Calculated properties

- LiPF6 (R-3, #148): an optimally tuned hybrid calculated E_gap 15.02 eV
- α-CrPO4: r2SCAN+U+rVV10 net magnetic moment μ 0.00 μB/atom
- LiSi2BO6 (C2, #5): r²SCAN heat of formation -2.80 eV atom⁻¹
- Ba2YBiO6 (C2/m, #12): r2SCANh net magnetic moment μ 0.00 μB/atom
- cinnabar (HgS) (P3121): r2SCAN+D4 heat of formation -0.25 eV atom⁻¹ [observed: formation enthalpy = -13.9 kcal/mol (red, 298 K)]
- RbTiCl3 (Cmcm, #63): r2SCAN+rVV10 highest magnetic moment on any atom 1.34 Bohr magnetons, Js 0.00 T, energetic preference for ferromagnetism over the lowest-lying alternative ordering -189 meV per magnetic atom
- CsBaPoF (P4/nmm, #129): r²SCAN calculated E_gap 1.36 eV
- NaZnSb (P4/nmm): PBE volumetric mass density 4.66 g/cm^3, formation energy with respect to competing phases 7 meV per atom, atomisation energy per atom 1.94 eV atom⁻¹, DOS at EF 0.13 per eV per atom
- Na2LiGaAs2 (Cmce, #64): r²SCAN net magnetic moment μ 0.00 μB/atom
- Zn(OH)2 (Aea2, #41): r2SCAN+rVV10 net magnetic moment μ 0.00 μB/atom
- LiMnF4 (P21212, #18): r2SCAN+U (remark: the magnetic order is undecided) highest magnetic moment on any atom 3.29 Bohr magnetons, Js 0.73 T, energetic preference for ferromagnetism over the lowest-lying alternative ordering -0.1 meV per magnetic atom
- Al2Se3 (Cc, #9): HSEsol heat of formation -0.98 eV atom⁻¹ [observed: Al2Se3 (phase not stated): formation enthalpy = -129 kcal/mol (298 K)]